DFT results

MgLaCuZn [No. 216] (fixed MgScCuZn cell) was studied in DFT-r2SCAN, where its bulk resistivity at room temperature equals 22.9 μΩ-cm.
IrPt3 [P4/mmm] was studied in DFT-PBEsol, where its bulk resistivity at room temperature equals 11.4 μΩ-cm.
Sc4SnN2Se [No. 187] was studied in DFT-r2SCAN, where its bulk resistivity at room temperature equals 27.8 μΩ-cm.
Within DFT-PBEsol, WRh3 [No. 221] is found to have a bulk resistivity at room temperature of 16.5 μΩ-cm.
Within DFT-r2SCAN, ordered WTiGe1.5Si2.5 [No. 99] is found to have a bulk resistivity at room temperature of 19.7 μΩ-cm.
Within DFT-r2SCAN, NbRuSi [P4/nmm] (on the lattice of NbCoSi) is found to have a bulk resistivity at room temperature of 24.8 μΩ-cm.
Mg2NbPd3 [No. 123] was studied in DFT-r2SCAN, where its bulk resistivity at room temperature equals 15.0 μΩ-cm.
Within DFT-r2SCAN, ScCoC2 [No. 129] is found to have a bulk resistivity at room temperature of 11.4 μΩ-cm.